Compound & Space group & Case & Functional & Remark & Result \\
\hline
the gas-phase dissociation GeFCl2 → GeCl2 + F & - & - & ωB97M-V//ωB97X-D3(BJ) & not checked against measurements & bond dissociation energy at 0 K 3.11 eV \\
the gas-phase reaction TaF4(NiPr2) → TaHF4 + iPrN=CMe2 & - & - & transition-state theory on r²SCAN-D4//PBE0-D3(BJ) & not checked against measurements; the saddle lies below the separated products & log10 of the high-pressure rate constant in s⁻¹ (200 °C) -5.7; log10 of the high-pressure rate constant in s⁻¹ (300 °C) -2.4; log10 of the high-pressure rate constant in s⁻¹ (400 °C) -0.1 \\
the gas-phase dissociative electron attachment e⁻ + Ge(tBu)Cl3 → Ge(tBu)Cl2⁻ + Cl & - & - & ωB97M-V//ωB97X-D3(BJ) & not checked against measurements & thermochemical threshold energy at 0 K 1.13 eV \\
gaseous [(AlI3)2]⁺ & - & doublet, rearranged, cation of: aluminium triiodide dimer & ωB97X-D3(BJ) & - & zero-point energy 0.197 eV; lowest harmonic wavenumber 32 cm-1; highest harmonic wavenumber 477 cm-1 \\
ZrO2 & Pca21 & interstitial Au & G0W0@r²SCAN + r²SCAN relaxation energies & a lower state may be missing; spin-orbit coupling matters here, and is left out; less sure for a partly filled d or f shell; the carriers may be the host's own; an unsure finite-size correction; a charge may not be stable; the host's gap may be too narrow; not converged with the cell's size; not checked against measurements & transition level above valence band (+4/+3) 0.11 eV \\
gas-phase DEA channel Si(CF3)4 + e⁻ → Si(CF3)3⁻ + CF3 & - & - & PBE0-D3(BJ)//ωB97X-D3(BJ) & not checked against measurements & thermochemical threshold energy at 0 K -0.07 eV \\
amorphous Si3N4 (NH2: 4.3 nm⁻², NH: 4.3 nm⁻²) & - & surface N atom (bonded to H and 2 Si; donating an H bond to N; 1.7 Å below the adsorbate-free surface's top heavy atom) beside reacted CF3COOH (split into C2F3O2 (on Si) and H (on N)), at a coverage of 0.86/nm² & HSE06 ΔSCF on r²SCAN+rVV10 geometries & its lab check passed, but had no case like this; one small patch, and a learned potential made the glass; the surface is metastable, as it has a lower form; other products may be lower & core-level N 1s binding energy (from the vacuum level of the adsorbate-free surface, calibrated to one measured line) 401.62 eV; core-level N 1s binding-energy shift (relative to the substrate's own line) 0.54 eV \\
the gas-phase dissociative electron attachment e⁻ + ZnEtPh → ZnEt + Ph⁻ & - & - & r²SCAN-D4//ωB97X-D3(BJ) & not checked against measurements & thermochemical threshold energy at 0 K 2.36 eV \\
α-cristobalite SiO2(101) with 4.9 Q³ silanols/nm² & - & C atom (in C6H19BHfN3O2; bonded to 3 H and N; one of 6 alike) of the adsorbed product of the step B-O-H* + Hf(NMe2)4 → B-O-Hf(NMe2)3* + HNMe2 (earlier: BCl3 binds at O-H and loses Cl as HCl, then H2O replaces the grafted group's Cl with OH, releasing HCl (twice)), at a coverage of 0.61/nm² & PBEsol ΔSCF on r²SCAN+rVV10 geometries & its lab check passed, but had no case like this; the product may have lower forms & core-level C 1s binding energy (from the vacuum level of the adsorbate-free surface, calibrated to one measured line) 290.74 eV \\
bare W(110) slab & - & bis(acetylacetonato)dioxomolybdenum adsorbed on a full inhibitor layer of aniline (bound by aniline → C6H6N* + ½ H2; 2.0 per nm²), 10 Pa gas pressure, 1.48 nm² cell & transition-state theory on rev-vdW-DF2//r²SCAN+rVV10 & not checked against measurements; with estimated vibrations & log10 of the equilibrium fractional coverage by the intact molecule, ignoring reactions (250 °C) 0.0 \\
Be-Ge co-doped wurtzite AlN with 8.33% Be and 8.33% Ge on the cation sites & - & stress-free, Al40Be4Ge4N48 SQS supercell, one configuration, monodomain & r²SCAN & not checked against measurements & elastic constant C11 401 GPa; elastic constant C12 133 GPa; elastic constant C13 102 GPa; elastic constant C33 375 GPa; elastic constant C44 121 GPa \\
Ge & - & V_Ge defect, total spin moment of 2 μB in the -2 charge state and 1 μB in the -3 charge state & HSE & the spin is unsure; from an extrapolated curve; such barriers missed their lab check, and real ones can be far lower & classical capture barrier from the configuration-coordinate curves (electron capture at charge -2) 0.03 eV \\
a-In-Ga-O (cation ratio In:Ga = 1:5) & - & Ga atom (bonded to 4 O; 3.40 Å from the defect) at interstitial H (charge -1; as H on metal; nearest metals Ga at 1.5 Å, Ga at 2.8 Å, Ga at 3.1 Å, Ga at 3.3 Å and In at 3.4 Å) & r²SCAN & such values missed their lab check; a learned potential made the glass; usually not the lowest form at this charge & quadrupole coupling C_Q of ⁷¹Ga -19.8 MHz; field-gradient asymmetry η 0.71 \\
NiF2(110) & - & reaction Ni* + F* + Hacac(g) → Ni(acac)* + HF(g) at a top Ni atom (originally bonded to 5 F), 1.20 nm² supercell & RPBE//r²SCAN+rVV10 & not checked against measurements & reaction energy of the ligand's uptake 0.20 eV \\
In-doped wurtzite GaN with In on 33.3% of cation sites & - & (0001) film, +2% epitaxial strain, one Ga32In16N48 SQS supercell & r²SCAN+rVV10 & - & effective coordination number of Ga 4.0; mean bond length of Ga 1.979 Å; effective coordination number of In 4.0; mean bond length of In 2.150 Å; effective coordination number of N 3.8; mean bond length of N 2.019 Å \\
AlRh & Pm-3m & freestanding 1.8 nm thick membrane with (111) surface orientation, made, 21 atomic layers, symmetric Al termination & RPBE on rescaled r²SCAN geometries & - & density of states at the Fermi level 0.324 states/(eV atom) \\
InGaZnO4 (amorphous) & - & Zn atom (bonded to 6 O; 3.18 Å from the defect) at interstitial H (charge -1; as H on metal; nearest metals Ga at 1.7 Å, Zn at 1.7 Å, Zn at 2.8 Å, Ga at 3.1 Å and Zn at 3.2 Å) & HSE06 on r²SCAN geometries & such values missed their lab check; a learned potential made the glass; usually not the lowest form at this charge & quadrupole coupling C_Q of ⁶⁷Zn 16.0 MHz \\
SiO2 layer on Si(001) & - & Si dangling bond (backed by three Si, a model of the Pb1 centre) with Sb in place of the Si near the interface, d_int = 0.7 Å (in Si, from interface #2) & HISS & one site in one model; not checked against measurements & passivation reaction energy (negative if exothermic) exchanging atoms with rhombohedral Sb and Si (Fermi level at mid-gap of Si) -1.11 eV \\
an isolated pair of neutral Ca and Br atoms & - & lowest electronic state found, relative to the separate atoms & scalar-relativistic Hartree-Fock & not checked against measurements & interaction energy (0.25 Å apart) 7686.6 eV; interaction energy (0.3 Å apart) 5012.5 eV; interaction energy (0.35 Å apart) 3466.2 eV; interaction energy (0.4 Å apart) 2496.2 eV; interaction energy (0.45 Å apart) 1772.4 eV; interaction energy (0.5 Å apart) 1279.0 eV \\
gaseous LaH3 & - & name: lanthanum trihydride & r²SCAN-D4//ωB97X-D3(BJ) & not checked against measurements & vertical ionization energy 8.60 eV; adiabatic ionization energy (the cation is rearranged) 6.47 eV; vertical electron affinity 0.85 eV; adiabatic electron affinity 0.91 eV; anion vertical detachment energy 0.99 eV \\
anatase TiO2 with 2 La for Ti and 2 F for O in 8 formula units & - & lowest arrangement found, stress-free, space group P-1, the ideal anatase cell's axes a ≤ b, single domain at 0 K and fixed strain & LDA & the same calculation in r2SCAN+rVV10 missed its lab check; the anatase cell is partly reconstructed & mean static permittivity 38.1; static permittivity along a 29.0; static permittivity along b 55.8; static permittivity along c 29.4 \\
Σ31 (7-32)[11-2] symmetric tilt grain boundary in CsCl-type RuAl & - & - & r²SCAN & - & shortest Al-Al distance 2.47 Å; shortest Al-Ru distance 2.37 Å; shortest Ru-Ru distance 2.29 Å \\
CH3OH* → CH3* + OH* on Si-terminated CoSi2(111) & - & - & r²SCAN+rVV10//rev-vdW-DF2 & not checked against measurements & reaction energy (each species adsorbed separately) -1.40 eV \\
gas-phase dissociative electron attachment e⁻ + MoCp2Cl → MoCpCl + Cp⁻ & - & - & PBE0-D3(BJ)//ωB97X-D3(BJ) & not checked against measurements & thermochemical threshold energy at 0 K 1.76 eV \\